1. MnSc2S4 (manganese scandium sulfide) (Imma): r2SCAN meta-GGA mean discharge potential against lithium with a lower cut-off of 0.05 V 0.63 V, lithium storage capacity with a lower cutoff voltage of 0.05 V 785 mAh/g, relative volume change upon reaction with lithium down to 0.05 V 63 %
2. NaCaYTe3 (sodium calcium yttrium telluride) (P3m1): r2SCAN meta-GGA volume 32.5 Å³ per atom
3. intermetallic FePt2Cu (I4/mmm): r2SCAN meta-GGA E_f -0.33 eV atom⁻¹
4. Y2TaS5 (yttrium tantalum sulfide) (P-3): r2SCAN+rVV10 (remark: the magnetic order is undecided) maximum local magnetic moment 0.08 Bohr magnetons, magnetisation μ0M 0.01 T, ferromagnetic stabilization energy relative to the lowest competing magnetic order 2 meV per magnetic atom